First-principles data

At the DFT (PBEsol) level, Si2GeSn (space group R3m) shows a mean atomic volume of 24 Å3/atom.

At the HISS level, D019 InNi3 (-0.8% uniaxial strain along [1-100]) (remark: doubtful: the cell isn't fully relaxed) shows a mean atomic volume of 15 Å3/atom.

According to HISS, CdLu3N (space group #221) has a mean atomic volume of 21 Å3/atom.

At the DFT (PBEsol) level, Sr2PtH4 (space group I4/mmm) shows a mean atomic volume of 14 Å3/atom.

At the SOGGA level, MgBe2ZnS4 (space group P-42m) (-1% biaxial strain in the (001) plane) shows a mean atomic volume of 17 Å3/atom.

According to PET-OMAD-S (machine-learned potential), PtPdIn (space group C2/m) has a mean atomic volume of 16 Å3/atom.

According to r2SCAN meta-GGA, Ca4O3 (space group #215) has a mean atomic volume of 21 Å3/atom.

According to r²SCAN-L, NbSi (space group #62) has a mean atomic volume of 15 Å3/atom.

At the AM05 level, wurtzite SiGe (space group P63mc) (at 2 GPa) shows a mean atomic volume of 21 Å3/atom.

At the PET-OMat-S+D3(BJ) (machine-learned potential) level, PbS3SeZr (space group #36) shows a mean atomic volume of 24 Å3/atom.

According to HSEsol, Au2InSb (space group #166) (+0.8% uniaxial strain along [1-100]) has a mean atomic volume of 22 Å3/atom.

At the HSE06 hybrid DFT level, Tl2SBr2Cl4 (space group I4/mmm) shows a mean atomic volume of 29 Å3/atom.

At the Stillinger-Weber (force field) level, SSeZn2 (space group #156) (at 1 GPa) shows a mean atomic volume of 21 Å3/atom.

According to PBEsol+D3(BJ), Ge2SSe3 (space group #8) has a mean atomic volume of 25 Å3/atom.

According to PET-MAD-S 1.6 (machine-learned potential), AuNa3 (space group #139) has a mean atomic volume of 24 Å3/atom.

According to AM05, AgAlZr2 (space group #139) has a mean atomic volume of 19 Å3/atom.